Task: estimate the r2SCAN result for LaRh2Cu4 in I4/mmm.
Answer: σ_abs/V for a small spherical nanoparticle in water at λ = 400–700 nm 17 μm²/μm³ and σ_abs/V for a small spherical nanoparticle in water at λ = 700–1350 nm 4.8 μm²/μm³

Q: What does r²SCAN+U give for Mn2WO5 in C2/c?
A: The m_e* (10° from [001]) is 0.99 mₑ, the b-axis electron effective mass is 1.9 mₑ and the m_e* (10° from a*) is 4.0 mₑ.

Task: estimate the r²SCAN+rVV10 result for AgSn4Se8 in R-3m.
Answer: optical dielectric constant (real part, 633 nm) 9.7 and imaginary dielectric function ε_2(633 nm) 4.2

Q: What does r2SCAN give for Y2Zr4Al3N3 in C2/c?
A: The avg. Bader charge (Y) is 1.65 e, the avg. Bader charge (Zr) is 1.43 e, the avg. Bader charge (Al) is -1.06 e and the avg. Bader charge (N) is -1.95 e.